Relaxed structures from a DFT study of these cases:
- a layer of atomic O on the Si/Ti-terminated TiSi(210) surface; axes b < c < a, 5.1 O atoms/nm²
- subsurface interstitial O under the Si/Ti-terminated TiSi(210) surface; axes b < c < a
- inward diffusion of O at the Si/Ti-terminated TiSi(210) surface; axes b < c < a
- outward diffusion of O at the Si/Ti-terminated TiSi(210) surface; axes b < c < a
- the transition state for diffusion of O into the Si/Ti-terminated TiSi(210) surface; axes b < c < a

They can include metastable forms, forms that only their symmetry keeps from distorting, and reference structures, such as a clean host or a free molecule. Many lattices were held, and may come from another functional. Learned potentials proposed many of the starting structures, and made any amorphous part.

A slab (5 O, 40 Si and 40 Ti atoms), relaxed in rev-vdW-DF2 with the first 24 atoms held:
85
Lattice="10.9641 0 0 -4.5495 8.8918 0 0 0 24" pbc="T T F"
Si 2.249 3.132 5.5
Si 7.063 4.437 5.5
Si -0.026 7.578 5.5
Si 4.788 8.883 5.5
Ti 0.701 1.08 5.642
Ti 4.493 4.382 5.642
Ti -1.574 5.526 5.642
Ti 2.218 8.828 5.642
Ti 3.853 1.25 6.136
Ti 8.75 2.393 6.136
Ti 1.578 5.696 6.136
Ti 6.475 6.839 6.136
Si 6.18 2.338 6.278
Si 0.03 3.644 6.278
Si 3.905 6.785 6.278
Si -2.245 8.089 6.278
Si -0.157 1.901 7.926
Si 4.657 3.206 7.926
Si -2.432 6.347 7.926
Si 2.382 7.652 7.926
Ti 2.087 3.151 8.068
Ti 6.984 4.295 8.068
Ti -0.188 7.597 8.068
Ti 4.709 8.741 8.068
Ti 1.45 0.025 8.587
Ti 6.359 1.148 8.576
Ti -0.837 4.468 8.57
Ti 4.074 5.596 8.569
Si 3.78 1.105 8.7
Si 8.592 2.408 8.705
Si 1.492 5.561 8.685
Si 6.318 6.856 8.705
Si -0.055 6.422 10.314
Si 8.42 0.679 10.375
Si 2.269 1.948 10.365
Si 6.138 5.117 10.367
Ti -0.309 1.921 10.513
Ti 4.574 3.064 10.506
Ti -2.604 6.371 10.515
Ti 2.317 7.54 10.466
Ti 1.655 4.351 10.91
Ti 7.749 3.246 10.99
Ti 5.485 7.697 10.998
Ti -0.577 8.823 10.99
Si 6.203 1.208 11.141
Si 3.971 5.632 11.143
Si -0.909 4.319 11.161
Si -3.161 8.773 11.163
O 1.697 5.524 12.539
Si -0.126 0.78 12.814
Si 3.82 3.817 12.818
Si -2.435 5.196 12.795
Si 1.469 8.391 12.798
Ti 8.26 0.71 12.966
Ti 2.19 1.851 12.971
Ti 5.963 5.169 12.972
Ti -0.118 6.277 12.952
Ti -3.004 7.606 13.448
Ti 5.375 1.973 13.456
Ti -0.747 3.161 13.494
Ti 3.121 6.5 13.526
Si 7.638 3.134 13.565
Si 5.401 7.606 13.579
Si -0.752 8.822 13.568
Si 1.525 4.243 13.714
Si 6.136 3.836 15.327
Ti -2.609 5.12 15.347
Si -1.037 7.166 15.328
Si 3.875 8.296 15.349
Ti -0.335 0.676 15.385
Ti 3.55 3.809 15.352
Ti 1.298 8.212 15.359
Si 1.216 2.677 15.484
Ti 2.995 0.868 15.794
Ti 7.944 1.895 15.782
Ti 5.665 6.338 15.786
Ti 0.703 5.309 15.86
Si 5.455 1.655 16.195
Si -0.961 3.441 16.24
Si -3.21 7.877 16.19
Si 3.186 6.114 16.258
O 9.619 1.85 16.813
O 3.958 2.297 16.769
O 7.384 6.29 16.773
O 1.678 6.766 16.803

A slab (5 O, 40 Si and 40 Ti atoms), relaxed in rev-vdW-DF2 with the first 24 atoms held:
85
Lattice="10.9641 0 0 -4.5495 8.8918 0 0 0 24" pbc="T T F"
Si 2.249 3.132 5.5
Si 7.063 4.437 5.5
Si -0.026 7.578 5.5
Si 4.788 8.883 5.5
Ti 0.701 1.08 5.642
Ti 4.493 4.382 5.642
Ti -1.574 5.526 5.642
Ti 2.218 8.828 5.642
Ti 3.853 1.25 6.136
Ti 8.75 2.393 6.136
Ti 1.578 5.696 6.136
Ti 6.475 6.839 6.136
Si 6.18 2.338 6.278
Si 0.03 3.644 6.278
Si 3.905 6.785 6.278
Si -2.245 8.089 6.278
Si -0.157 1.901 7.926
Si 4.657 3.206 7.926
Si -2.432 6.347 7.926
Si 2.382 7.652 7.926
Ti 2.087 3.151 8.068
Ti 6.984 4.295 8.068
Ti -0.188 7.597 8.068
Ti 4.709 8.741 8.068
Ti 1.445 0.026 8.578
Ti 6.352 1.151 8.561
Ti -0.833 4.471 8.564
Ti 4.074 5.6 8.58
Si 3.771 1.112 8.702
Si 8.591 2.406 8.703
Si 1.497 5.555 8.69
Si 6.316 6.854 8.703
Si -0.021 6.412 10.338
Si 8.402 0.675 10.367
Si 2.258 1.973 10.369
Si 6.127 5.126 10.365
Ti -0.317 1.91 10.498
Ti 4.574 3.08 10.486
Ti -2.595 6.366 10.501
Ti 2.299 7.509 10.501
Ti 7.741 3.246 10.987
Ti 1.68 4.386 10.966
Ti 5.467 7.69 10.988
Ti -0.598 8.823 10.989
Si 6.188 1.233 11.114
Si -0.904 4.311 11.119
Si -3.171 8.765 11.146
Si 3.917 5.644 11.168
Si 1.45 8.447 12.703
Si -0.135 0.769 12.784
Si 3.783 3.856 12.773
Si -2.424 5.202 12.777
Ti -0.093 6.208 12.89
Ti 8.241 0.716 12.964
Ti 2.216 1.791 12.954
Ti 5.974 5.162 12.952
Ti -0.735 3.167 13.423
Ti -2.999 7.6 13.439
Ti 5.364 1.989 13.466
Si 1.574 4.211 13.498
Ti 3.052 6.431 13.522
Si 5.371 7.591 13.548
Si 7.65 3.136 13.557
Si -0.747 8.81 13.591
O 1.237 6.684 14.308
Ti -0.32 0.708 15.339
Si 1.249 2.718 15.325
Ti 3.572 3.815 15.339
Si 6.162 3.87 15.305
Ti -2.584 5.171 15.336
Ti 1.355 8.317 15.438
Si 3.913 8.296 15.354
Si -1.088 7.274 15.452
Ti 0.85 5.374 15.716
Ti 2.998 0.932 15.817
Ti 7.958 1.911 15.785
Ti 5.686 6.352 15.754
Si -0.914 3.484 16.118
Si 5.446 1.748 16.232
Si -3.238 7.927 16.21
Si 3.284 6.067 16.403
O 9.677 1.914 16.758
O 3.94 2.381 16.796
O 7.374 6.325 16.781
O 1.788 6.779 16.843
